rhombohedral Al2PAs (space group No. 166), (11-20) face, film thickness 5.5 Å by DFT-r2SCAN -> density of states within about 0.2 eV of the Fermi energy 0.452 states/eV per atom